a mean-field microkinetic model on optB88-vdW//rev-vdW-DF2 (worse than guessing on published processes) gives Rh thermal ALD on Rh(111) with Rh(C2H4)2(acac) as precursor and Si2H6 as co-reactant (doses: 10 Pa for 2 s then 100 Pa for 10 s, with 5 s purges, acac: acetylacetonate) (remark: this model missed its lab check; the model has no sink for the precursor's carbon, so any that stays limits growth; saturation is unsure, as dense layers rebuild the surface; no growth of Rh, with solid Si favoured; that may be false, as this functional puts deposition too far uphill; not yet steady) a net Rh growth per cycle (100 °C) of 0.0057 atoms/nm².